First-principles data

Task: estimate the LDA on rescaled PBEsol geometries result for the [1̄21̄0] step (for a miscut toward (0001)) on the (101̄1) surface of Co (P6₃/mmc, No. 194) (monolayer-high step on the unreconstructed (202̄3) vicinal surface, 10.0 Å wide terraces with closely spaced top two planes, edge termination second lowest in PBEsol energy, with 7-fold coordinated Co as its least coordinated atom) (remark: the same calculation in r2SCAN+rVV10 missed its lab check; depends on the convention for the terraces' area, here their perpendicular projection).
Answer: E_step per period along the step 312 meV and step line energy 128.6 meV/Å